Simulation summary

LiMo2O4 in Imma, #74 was studied in r2SCAN+U (remark: without LO-TO splitting), where its maximum zone-center phonon frequency (no LO-TO splitting) equals 587 cm^-1.